Simulation summary

At the PBEsol ΔSCF on r2SCAN+rVV10 geometries level, a C atom (in a molecule with no bond to the surface; bonded to 2 H and 2 C; one of 2 alike) of intact adsorbed BuSH on α-cristobalite SiO2(101) with 4.9 single silanols per nm² (coverage 0.61 per nm²) (remark: not checked against measurements) shows a core-level C 1s binding-energy shift (relative to C bonded to 2 H and 2 C in gaseous BuSH, the lower in binding energy of 2 such) of -0.47 eV.
According to HSE06 ΔSCF on r2SCAN+rVV10 geometries, a C atom (in a molecule with no bond to the surface; bonded to 3 H and Si; one of 3 alike) of intact adsorbed SiMe3(OEt) on hydroxylated α-Al2O3(0001) termination with 15.3 μ-OH/nm² (adsorbate coverage of 0.73 per nm²) (remark: not checked against measurements) has a core-level C 1s binding-energy shift (relative to C bonded to 3 H and Si in gaseous SiMe3(OEt)) of -0.78 eV.
According to PBEsol ΔSCF on HSE06 geometries, a C atom (bonded to 1 H at 1.09 Å and 3 Si at 1.86 to 1.87 Å; bonded to the added H; 3.9 Å into the 4H-SiC from the interface at the Si face (0001) of 4H-SiC) at a Si vacancy with added 3 H (charge -1; 3.4 Å into the 4H-SiC from the interface at the Si face (0001) of 4H-SiC) in a stack of SiO2/4H-SiC (polar faces) (remark: atoms' shifts narrowly missed their lab check; one small model of the interface) has a C 1s core-level shift relative to the mean binding energy inside defect-free 4H-SiC of -0.47 eV, an initial-state contribution to the C 1s core-level shift relative to the mean line position inside defect-free 4H-SiC of -0.74 eV and a C 1s CLS, final-state part (ref. mean line inside defect-free 4H-SiC) of 0.27 eV.
According to r2SCAN ΔSCF on r2SCAN+rVV10 geometries, a C atom (in C3H7AlO; bonded to H, O and 2 C) of the adsorbed product of the step O-H* + O-AlMe(OiPr)* → (O)2Al(OiPr)* + CH4 (earlier: AlMe2(OiPr) monomer binds at O-H and loses Me as CH4) on HfO2(-111) (monoclinic, hydroxylated, 2.3 terminal OH nm⁻² + 2.3 bridging OH nm⁻²) (adsorbate coverage of 0.76 per nm²) (remark: not checked against measurements; the product may have lower forms) has an E_B(C 1s) − E_B(C 1s of C bonded to H, O and 2 C in gaseous AlMe2(OiPr)) of -0.42 eV, an initial-state part of the C 1s shift (relative to C bonded to H, O and 2 C in gaseous AlMe2(OiPr)) of 0.66 eV and a ΔE_FS, final-state contribution to the C 1s BE shift relative to C bonded to H, O and 2 C in gaseous DMAI of -1.08 eV.